Within r²SCAN+rVV10, amorphous Al2O3-B2O3 (26 mol% B2O3, balance Al2O3) (remark: a learned potential made the glass) is found to have a harmonic lattice specific heat CV at 100 K of 0.232 J/g·K, a harmonic lattice specific heat CV at 150 K of 0.406 J/g·K, a harmonic lattice specific heat CV at 200 K of 0.563 J/g·K, a harmonic lattice specific heat CV at 250 K of 0.695 J/g·K, a harmonic lattice specific heat CV at room temperature of 0.803 J/g·K and a harmonic lattice specific heat CV at 400 K of 0.960 J/g·K.
Within r²SCAN+rVV10, amorphous As35Ge23In10Se32 (remark: a learned potential made the glass) is found to have a density d of 4.97 g/cm3.
amorphous Zn76Sn18Ga6 oxide was studied in r²SCAN+rVV10 (remark: a learned potential made the glass), where its density d equals 5.84 g/cm3.
amorphous Si0.1B0.42C0.48 (ρ = 2.847 g/cm³) was studied in r²SCAN+rVV10 (remark: a learned potential made the glass; the glass is under strong stress; this method failed its lab check; its conductivities tend to be low), where its thermal conductivity (Allen-Feldman, 600 K) equals 2.38 W/(m·K).